With TM, we obtain for substitutional N on the O site (next to 1 Ge, 1 Hf and 1 Si) in HfGeSi₂O₈ (space group Cmm2) (1 in every 16 substituted) a net spin magnetisation per cell of 1 Bohr magnetons and a highest spin moment of any atom of 0.530 Bohr magnetons.

With DFT (LDA), we obtain for Se substituting for I (next to 2 I) in SbI3Cl8 (space group P-1) (16.7% Se) a net spin magnetisation per cell of 0.990 Bohr magnetons and a highest spin moment of any atom of 0.160 Bohr magnetons.